First-principles data

Within r2SCAN with spin–orbit coupling, Pt2RbS3 (R-3m, rhombohedral) (remark: The undoped crystal's own electrons and holes change the coefficient by 10 μV/K or more up to 10¹⁸ per cm³ at 900 K, and the second set's often at heavier doping and lower temperature too. Those values hang on the gap, and on giving electrons and holes the same relaxation time. r2SCAN usually makes a gap too narrow. HSE06 gives these bands a gap of 2.07 eV) is found to have a n_i at 900 K of 1.3e+17 per cm³.
Electrons in O8SiSn6 (F-43m, cubic) was studied in HSE06 with spin–orbit coupling, where its peak thermoelectric power factor per relaxation time at 300 K equals 11 ×10¹⁰ W/(m K² s), its peak thermoelectric power factor per relaxation time at 600 K equals 28 ×10¹⁰ W/(m K² s) and its peak thermoelectric power factor per relaxation time at 900 K equals 41 ×10¹⁰ W/(m K² s).